Simulation summary

- H-covered GaN(0001), neutral As atom on N's site, H on three top atoms in four, 1.05 nm² cell: r2SCAN+rVV10 (remark: this method missed its lab check) segregation energy from the 6th to the 2nd atomic layer, negative if favorable -1.70 eV